Simulation summary

Crystal; Symmetry; Functional; Highest polar longitudinal frequency [cm-1]
rhombohedral CsNdS2; R-3m; r2SCAN and r2SCAN+rVV10; 282